Calculated properties

formula	space group	case	method	remark	result
Pt	Fm-3m	cleavage through a sheet of Cu on Pt sites in the (111) plane, 3.72 Cu per nm² or 1 per 4 primitive cells of the plane, neutral cell, cut between atomic planes 2.27 Å apart	r2SCAN	a lower, probably false magnetic state was set aside	unrelaxed cleavage energy at full separation 3.678 J/m²
amorphous Ta2O5 surface with an OH density of 4.7 nm⁻²	-	reaction O-H* + MoCl5 → O-MoCl4* + HCl at a full inhibitor layer of bis(dimethylamino)dimethylsilane (bound by SiMe2(NMe2)2 + H* → SiC4H12N* + C2H7N; 3.1 per nm²), less one molecule per cell,, 1.27 nm² cell, gas at 10 Pa	transition-state theory on rev-vdW-DF2//r2SCAN+rVV10	not checked against measurements; an unconfirmed saddle; one patch of a glass that a learned potential made; other bonds change too; the adsorbed precursor is ionized, so this holds only at about one per cell; the slab has a lower form; with estimated vibrations	Arrhenius activation energy Ea with the adsorbed state as initial state, T = 400 °C 0.33 eV; base-10 logarithm of the unimolecular rate constant from the adsorbed state in s⁻¹ at 400 °C 8.9
amorphous Ga2O3 (a-Ga2O3)	-	O atom (bonded to 3 Ga; 3.86 Å from the defect) at an O vacancy (charge 0; the missing O was bonded to 4 Ga; nearest metals Ga at 1.4 Å, Ga at 2.0 Å, Ga at 2.1 Å, Ga at 2.2 Å and Ga at 3.4 Å)	r2SCAN	not checked against measurements; a learned potential made the glass; with the core hole its sign may differ	initial-state ΔBE(O 1s) vs. the O mean in the defect-free film -0.47 eV; initial-state O 1s core-level shift (CLS) from the same atom's binding energy in the pristine structure -0.10 eV
fivefold-coordinated site on ScF3(100)	-	reaction Sc(acac)2* + F* + Hacac(g) → Sc(acac)3* + HF(g) at a top Sc atom (originally bonded to 5 F), 1.62 nm² cell	r2SCAN+rVV10	not checked against measurements; a state may be metastable; crowded by its periodic images; includes a rearrangement of the surface	energy change on ligand uptake 1.57 eV